DFT results

hexagonal AlCuCo$_{2}$ in P$\bar{6}$m2 was studied in MACE-MPA-0 (machine-learned potential), where its G$_{H}$ equals 63.77 GPa, its modulus of elasticity (Hill average) equals 166.9 GPa, its elastic stiffness c11 equals 224.1 GPa, its elastic stiffness c12 equals 121.3 GPa, its elastic stiffness c13 equals 83.13 GPa and its elastic stiffness c33 equals 288.4 GPa.
Within PET-OMat-S (machine-learned potential), orthorhombic NiMnCoFe in Pmmm is found to have a G$_{H}$ of 80.58 GPa and a modulus of elasticity (Hill average) of 195.6 GPa. As measured, NiMnCoFe (Fm-3m) has a shear modulus of 77 GPa (polycrystal).
rhombohedral ordered AlP$_{0.5}$As$_{0.5}$ in R3m was studied in PET-OMat-S+D3(BJ) (machine-learned potential), where its G$_{H}$ equals 42.62 GPa, its modulus of elasticity (Hill average) equals 108.8 GPa, its elastic stiffness c11 equals 146.4 GPa, its elastic stiffness c12 equals 53.14 GPa, its elastic stiffness c13 equals 43.65 GPa and its elastic stiffness c33 equals 155.8 GPa.
hexagonal SnGaZr$_{6}$ in P$\bar{6}$m2 was studied in PET-OMat-S (machine-learned potential), where its G$_{H}$ equals 40.89 GPa, its modulus of elasticity (Hill average) equals 107.5 GPa, its elastic stiffness c11 equals 145.5 GPa, its elastic stiffness c12 equals 85.70 GPa, its elastic stiffness c13 equals 59.77 GPa and its elastic stiffness c33 equals 166.1 GPa.
tetragonal Al$_{3}$RhNi$_{2}$ in P4/mmm was studied in PET-OMat-S (machine-learned potential), where its G$_{H}$ equals 78.03 GPa, its modulus of elasticity (Hill average) equals 202.7 GPa, its elastic stiffness c11 equals 237.3 GPa, its elastic stiffness c12 equals 124.9 GPa, its elastic stiffness c13 equals 142.9 GPa and its elastic stiffness c33 equals 212.9 GPa.
Within MACE-MPA-0 (machine-learned potential), orthorhombic Nb$_{3}$ZrO$_{8}$ in Pmmm is found to have a G$_{H}$ of 66.31 GPa, a modulus of elasticity (Hill average) of 180.3 GPa, a Poisson's ratio from the Hill-averaged bulk and shear moduli of 0.359, a polycrystalline longitudinal elastic wave velocity v$_{l}$ of 7.409 km s⁻¹, a S-wave velocity of the polycrystalline material of 3.471 km s⁻¹ and a Debye temperature derived from elastic moduli of 501.0 K.
Cu3Co5 in Pmm2 was studied in EAM (force field), where its G$_{H}$ equals 62.68 GPa, its modulus of elasticity (Hill average) equals 165.3 GPa, its Poisson's ratio from the Hill-averaged bulk and shear moduli equals 0.318, its polycrystalline longitudinal elastic wave velocity v$_{l}$ equals 5.158 km s⁻¹, its S-wave velocity of the polycrystalline material equals 2.663 km s⁻¹ and its Debye temperature derived from elastic moduli equals 394.4 K.
Al3SbPAs in P3m1 was studied in PET-OMAD-S+D3(BJ) (machine-learned potential), where its G$_{H}$ equals 32.22 GPa, its modulus of elasticity (Hill average) equals 83.68 GPa, its elastic stiffness c11 equals 114.0 GPa, its elastic stiffness c12 equals 48.41 GPa, its elastic stiffness c13 equals 40.49 GPa and its elastic stiffness c33 equals 136.8 GPa.
h-ScN in P63/mmc (started as wurtzite) was studied in PBEsol, where its G$_{H}$ equals 70.82 GPa, its modulus of elasticity (Hill average) equals 186.8 GPa, its energy difference ΔE vs. the rock salt (B1) structure equals 141.3 meV atom⁻¹ and its Poisson's ratio from the Hill-averaged bulk and shear moduli equals 0.319.
Within PBE, InGaP2 in P-4m2 (on the lattice of InGaAs2) is found to have a G$_{H}$ of 32.23 GPa, a modulus of elasticity (Hill average) of 71.90 GPa, an elastic stiffness c11 of 78.38 GPa, an elastic stiffness c12 of 1.48 GPa, an elastic stiffness c13 of 13.73 GPa and an elastic stiffness c33 of 65.72 GPa.
Within PBEsol, Hg2STe in P3m1 (on the lattice of Cd2STe) (remark: doubtful) is found to have a G$_{H}$ of 8.18 GPa, a modulus of elasticity (Hill average) of 23.33 GPa, an elastic stiffness c11 of 66.84 GPa, an elastic stiffness c12 of 48.11 GPa, an elastic stiffness c13 of 39.88 GPa and an elastic stiffness c33 of 87.48 GPa.
CoFeN2 in P-4m2 was studied in PET-OMat-S (machine-learned potential), where its G$_{H}$ equals 48.46 GPa, its modulus of elasticity (Hill average) equals 136.8 GPa, its elastic stiffness c11 equals 337.1 GPa, its elastic stiffness c12 equals 207.4 GPa, its elastic stiffness c13 equals 233.6 GPa and its elastic stiffness c33 equals 306.4 GPa.
Within PBEsol, trigonal SrAs$_{2}$O$_{6}$ in P$\bar{3}$1m is found to have a G$_{H}$ of 61.72 GPa, a modulus of elasticity (Hill average) of 158.1 GPa, an elastic stiffness c11 of 277.4 GPa, an elastic stiffness c12 of 109.5 GPa and an elastic stiffness c13 of 57.62 GPa.
Ge3As4 in P31c was studied in SevenNet-l3i5 (machine-learned potential), where its G$_{H}$ equals 10.83 GPa, its modulus of elasticity (Hill average) equals 29.28 GPa, its elastic stiffness c11 equals 47.56 GPa, its elastic stiffness c12 equals 26.61 GPa, its elastic stiffness c13 equals 22.76 GPa and its elastic stiffness c33 equals 57.71 GPa.
trigonal Sn$_{2}$GePb in P3m1 was studied in SevenNet-0 (machine-learned potential), where its G$_{H}$ equals 6.41 GPa, its modulus of elasticity (Hill average) equals 18.11 GPa, its elastic stiffness c11 equals 40.59 GPa, its elastic stiffness c12 equals 28.12 GPa, its elastic stiffness c13 equals 31.34 GPa and its elastic stiffness c33 equals 47.24 GPa.
tetragonal barium iron niobate in P4/mmm was studied in SevenNet-l3i5 (machine-learned potential), where its G$_{H}$ equals 82.04 GPa, its modulus of elasticity (Hill average) equals 205.9 GPa, its elastic stiffness c11 equals 269.8 GPa, its elastic stiffness c12 equals 94.12 GPa, its elastic stiffness c13 equals 88.98 GPa and its elastic stiffness c33 equals 193.4 GPa.
Within PET-OMAD-S (machine-learned potential), VNbC2 in Imma is found to have a G$_{H}$ of 155.0 GPa, a modulus of elasticity (Hill average) of 393.6 GPa, an ω$_{max}$(Γ) of the simulation cell of 776.7 cm-1, a ΔE relative to the R$\bar{3}$m configuration of 17.46 meV atom⁻¹, a Poisson's ratio from the Hill-averaged bulk and shear moduli of 0.270 and a polycrystalline longitudinal elastic wave velocity v$_{l}$ of 8.382 km s⁻¹.
NbWAl6 in Cmmm was studied in MACE-MPA-0 (machine-learned potential), where its G$_{H}$ equals 100.3 GPa, its modulus of elasticity (Hill average) equals 248.5 GPa, its Poisson's ratio from the Hill-averaged bulk and shear moduli equals 0.239, its polycrystalline longitudinal elastic wave velocity v$_{l}$ equals 6.907 km s⁻¹, its S-wave velocity of the polycrystalline material equals 4.046 km s⁻¹ and its Debye temperature derived from elastic moduli equals 543.2 K.
Within PBE+D3(BJ), CdI2-type MgBr2 in P-3m1 is found to have a G$_{H}$ of 11.52 GPa, a modulus of elasticity (Hill average) of 28.96 GPa, an elastic stiffness c11 of 60.92 GPa, an elastic stiffness c12 of 16.37 GPa and an elastic stiffness c13 of 6.71 GPa.
Within SevenNet-l3i5 (machine-learned potential), trigonal ordered InAs$_{0.5}$Sb$_{0.5}$ in P3m1 is found to have a G$_{H}$ of 15.77 GPa, a modulus of elasticity (Hill average) of 42.02 GPa, an elastic stiffness c11 of 64.38 GPa, an elastic stiffness c12 of 33.17 GPa, an elastic stiffness c13 of 28.57 GPa and an elastic stiffness c33 of 66.72 GPa.
Within PET-OMat-S (machine-learned potential), ZnBiS in Pnma is found to have a G$_{H}$ of 9.00 GPa, a modulus of elasticity (Hill average) of 23.98 GPa, a Poisson's ratio from the Hill-averaged bulk and shear moduli of 0.333, a polycrystalline longitudinal elastic wave velocity v$_{l}$ of 2.420 km s⁻¹, a S-wave velocity of the polycrystalline material of 1.212 km s⁻¹ and a Debye temperature derived from elastic moduli of 133.8 K.
Within SevenNet-l3i5 (machine-learned potential), trigonal AgSbSeTe in P3m1 is found to have a G$_{H}$ of 5.50 GPa, a modulus of elasticity (Hill average) of 15.96 GPa, an elastic stiffness c11 of 63.88 GPa, an elastic stiffness c12 of 44.61 GPa, an elastic stiffness c13 of 48.56 GPa and an elastic stiffness c33 of 79.58 GPa.
Within SevenNet-l3i5 (machine-learned potential), In2Ga3P5 in C2 is found to have a G$_{H}$ of 37.60 GPa, a modulus of elasticity (Hill average) of 94.08 GPa, a Poisson's ratio from the Hill-averaged bulk and shear moduli of 0.251, an empirical Vickers hardness estimate of 5.677 GPa, a polycrystalline longitudinal elastic wave velocity v$_{l}$ of 5.132 km s⁻¹ and a S-wave velocity of the polycrystalline material of 2.958 km s⁻¹.
trigonal AlGaInSb$_{3}$ in P3m1 was studied in PBEsol (remark: doubtful), where its G$_{H}$ equals 23.00 GPa, its modulus of elasticity (Hill average) equals 59.60 GPa, its elastic stiffness c11 equals 80.20 GPa, its elastic stiffness c12 equals 38.20 GPa, its elastic stiffness c13 equals 26.47 GPa and its elastic stiffness c33 equals 95.40 GPa.
Within PET-MAD-S 1.6 (machine-learned potential), rhombohedral CdK$_{4}$As$_{2}$ in R$\bar{3}$m is found to have a G$_{H}$ of 6.67 GPa, a modulus of elasticity (Hill average) of 17.63 GPa, an elastic stiffness c11 of 29.36 GPa, an elastic stiffness c12 of 10.54 GPa, an elastic stiffness c13 of 7.29 GPa and an elastic stiffness c33 of 39.91 GPa.
Within PET-OMAD-S (machine-learned potential), NbTiAl10 in R-3 is found to have a G$_{H}$ of 66.75 GPa, a modulus of elasticity (Hill average) of 162.0 GPa, an elastic stiffness c11 of 155.4 GPa, an elastic stiffness c12 of 46.43 GPa, an elastic stiffness c13 of 60.87 GPa and an elastic stiffness c33 of 213.4 GPa.
Within MACE-MPA-0 (machine-learned potential), monoclinic NbTa$_{2}$ZrN$_{4}$ in P2/m is found to have a G$_{H}$ of 58.89 GPa, a modulus of elasticity (Hill average) of 166.5 GPa, a Poisson's ratio from the Hill-averaged bulk and shear moduli of 0.414, a polycrystalline longitudinal elastic wave velocity v$_{l}$ of 6.012 km s⁻¹, a S-wave velocity of the polycrystalline material of 2.308 km s⁻¹ and a Debye temperature derived from elastic moduli of 347.2 K.
YVO3 in Pm-3m was studied in PET-OMat-S (machine-learned potential) (remark: not the ground state), where its G$_{H}$ equals 58.51 GPa, its modulus of elasticity (Hill average) equals 157.6 GPa, its elastic stiffness c11 equals 270.0 GPa, its elastic stiffness c12 equals 121.9 GPa, its elastic stiffness c44 equals 49.97 GPa and its Poisson's ratio from the Hill-averaged bulk and shear moduli equals 0.347.
monoclinic RhCo in C2/m was studied in MACE-MPA-0 (machine-learned potential), where its G$_{H}$ equals 111.5 GPa, its modulus of elasticity (Hill average) equals 286.1 GPa, its Poisson's ratio from the Hill-averaged bulk and shear moduli equals 0.283, its polycrystalline longitudinal elastic wave velocity v$_{l}$ equals 5.941 km s⁻¹, its S-wave velocity of the polycrystalline material equals 3.268 km s⁻¹ and its Debye temperature derived from elastic moduli equals 462.7 K.
Within SevenNet-0 (machine-learned potential), CoAl in P213 is found to have a G$_{H}$ of 45.12 GPa, a modulus of elasticity (Hill average) of 123.1 GPa, an elastic stiffness c11 of 215.6 GPa, an elastic stiffness c12 of 117.8 GPa and an elastic stiffness c44 of 42.78 GPa. When CoAl (Pm-3m) is measured, the Young's modulus is 300 GPa.
Within SevenNet-l3i5 (machine-learned potential), monoclinic AlY$_{6}$N$_{7}$ in C2/m is found to have a G$_{H}$ of 94.42 GPa, a modulus of elasticity (Hill average) of 235.8 GPa, a Poisson's ratio from the Hill-averaged bulk and shear moduli of 0.249, a polycrystalline longitudinal elastic wave velocity v$_{l}$ of 7.138 km s⁻¹, a S-wave velocity of the polycrystalline material of 4.129 km s⁻¹ and a Debye temperature derived from elastic moduli of 564.8 K.
hexagonal HfMg$_{4}$Sr in P$\bar{6}$m2 was studied in SevenNet-l3i5 (machine-learned potential), where its G$_{H}$ equals 15.40 GPa, its modulus of elasticity (Hill average) equals 40.72 GPa, its elastic stiffness c11 equals 63.72 GPa, its elastic stiffness c12 equals 28.37 GPa, its elastic stiffness c13 equals 26.20 GPa and its elastic stiffness c33 equals 54.96 GPa.